First-principles data

Within rVV10, C2H6N10O2 (P-1, No. 2) (remark: doubtful) is found to have an orientationally averaged effective hole mass (harmonic average) of 3.746 m0.

Within PET-OMAD-S (machine-learned potential), La2AgSi2 (C2/m) is found to have a B0 of 67 GPa.

Nb4AlC2 (R-3m, No. 166) was studied in PET-MAD-S 1.6 (machine-learned potential), where its average volume per atom equals 14.4 Å³/atom.

Co4AgPd (P4/mmm, No. 123) was studied in EAM (force field) (remark: without LO-TO splitting), where its highest Γ-point phonon frequency equals 273 cm⁻¹.

Within HSE12, ordered Si0.75Ge0.25C (Cm, No. 8) (Cm ordering, 33% unlike pairs) is found to have a theoretical band-gap energy of 3.37 eV.

Within PBEsol+D3(BJ), Si2C3 (C2/m, No. 12) is found to have an average volume per atom of 9.8 Å³/atom.

Within r²SCAN, Ti2CoAl5 (P4/mmm, No. 123) (at 1.5 GPa) is found to have a DOS within ~0.2 eV of EF of 0.457 states/eV per atom, a spin polarization near EF of -29.94 % and a maximum site-projected spin moment of 1.416 μB.

C4H12F4O2S2Pb2 (P-1) (at 4.5 GPa) was studied in r2SCAN+rVV10, where its orientationally averaged effective hole mass (harmonic average) equals 3.120 m0.

Within PBEsol+DMFT, Mn2IrRu2PtAl2 (P-4m2) (on the lattice of Mn2IrCo2PtAl2) is found to have a largest local d moment surviving at long times in the paramagnet of 3.406 μB and a maximum short-time (τ = 0) d-shell moment of 3.606 μB.

Within TASK, Bi2Te3 (bismuth telluride) (R-3c, No. 167) is found to have a theoretical band-gap energy of 0.99 eV. Measurements on Bi2Te3 (R-3m) find a band gap of 0.13 eV (298 K).

CoAg6Al (P4/mmm) was studied in EAM (force field), where its ΘD (elastic) equals 266.6 K.

CSe2 (carbon diselenide) (P4_2/mnm, No. 136) was studied in HSE06+D3, where its cell length a equals 5.808 Å, its c lattice constant equals 6.348 Å, its mass density equals 2.635 g cm⁻³, its mean distance to the closest neighbouring atom equals 1.686 Å, its shortest Se–neighbor distance in the first coordination shell equals 1.686 Å and its longest center-to-vertex distance in the Se coordination polyhedron equals 1.686 Å.

NaLiBeGeSe4 (I-4, No. 82) ([001] axis strained uniaxially by +0.5%) was studied in r²SCAN, where its orientationally averaged effective hole mass (harmonic average) equals 0.644 m0.

Within rMS-RPBEl, TiSn4S10 (P-3m1, No. 164) is found to have a theoretical band-gap energy of 0.72 eV.

Co3Ni2 (P4/mmm, No. 123) ((110)-plane biaxial strain: +0.75%) was studied in HSE03, where its magnetic moment equals 1.41 μ_B/atom. When unstrained Co0.6Ni0.4 (alloy, Fm-3m) is measured, the saturation moment per atom is 1.33 μB.

LiHS (lithium hydrosulfide) (Pmc2_1, No. 26) was studied in PBEsol (remark: without LO-TO splitting), where its highest Γ-point phonon frequency equals 2571 cm⁻¹.

Mn2FePb3 (Cmmm) was studied in PBEsol+DMFT, where its largest local d moment surviving at long times in the paramagnet equals 2.910 μB and its maximum short-time (τ = 0) d-shell moment equals 3.208 μB.

Y3ZrRh4 (P4/mmm, No. 123) ((001)-plane biaxial strain: +2%, cell clamped out of plane) was studied in r²SCAN (remark: doubtful), where its E_strain equals 13.59 meV atom⁻¹.

Within SG4, PbGe3C2 (P3m1, No. 156) (remark: doubtful) is found to have a DOS within ~0.2 eV of EF of 0.165 states/eV per atom.

MnSnCl6 (P312, No. 149) was studied in WC (remark: not the ground state), where its magnetic moment equals 0.62 μ_B/atom.

Within rSCAN, MgNa2SnS4 (P-42m) (remark: doubtful: it includes the strain energy of another functional's geometry) is found to have a ΔHf of -1.14 eV atom⁻¹.

2H-YCuO2 was studied in evGW0@r2SCAN, where its theoretical band-gap energy equals 3.88 eV. Experiment gives YCuO2 (phase not stated) an optical gap of 3.5 eV.

Within HSE06, Na2MgH4 (I4/mmm, No. 139) is found to have a theoretical minimum vertical band gap of 5.034 eV, a polycrystalline shear modulus in the Voigt-Reuss-Hill approximation of 24.50 GPa, a VRH-averaged elastic modulus E of 58.53 GPa, an elastic stiffness coefficient c11 of 62.26 GPa, an elastic stiffness coefficient c12 of 12.94 GPa and an elastic stiffness coefficient c13 of 19.27 GPa.

ordered Hg0.2Zn0.8S0.6Se0.4 (Imm2, No. 44) was studied in LDA, where its average electron effective mass equals 0.10 m0.

Within rev-vdW-DF2, BeSe (beryllium selenide) (P-3m1, No. 164) is found to have an elastic stiffness coefficient c33 of 36.39 GPa, an elastic stiffness coefficient c44 of 5.55 GPa and a VRH Poisson's ratio of 0.262.

Within PBEsol, Rb2TeO2F4 (I4/m, No. 87) is found to have a reflectance at 589 nm of 5.586 %, a refractive index n (λ = 589 nm) of 1.619, an imaginary part of the refractive index at 589 nm of 0.000 and a refractive index n (λ = 193 nm) of 1.519.

Within vdW-DF3-opt2, ordered GeSSe0.5Te0.5 (Pm, No. 6) (remark: doubtful: it includes the strain energy of another functional's geometry) is found to have a ΔHf of -0.14 eV atom⁻¹.

Within r²SCAN, ZrCu2Sn (P63/mmc) is found to have an average volume per atom of 16.9 Å³/atom.

Within MACE-MPA-0 (machine-learned potential), FeRhAg (P4/nmm) (remark: not the ground state; without LO-TO splitting) is found to have a highest Γ-point phonon frequency of 208 cm⁻¹.

ZrGeO4 (I41/a) was studied in HSEsol, where its theoretical band-gap energy equals 5.68 eV.

Within HSE06, Na4GaBr5 (C2/m, No. 12) is found to have an average volume per atom of 28.0 Å³/atom.

Ti5Mo6Cu (Immm) was studied in HSE06, where its theoretical band-gap energy equals 0.00 eV.